Task: estimate the r2SCAN result for a Pb_Ga center (site 3 of 5) in triclinic Ga5Rh3 (space group P-1) (1/20 substitution).
Answer: electronic DOS in a window of about ±0.4 eV centered on the Fermi energy 0.301 states/eV per atom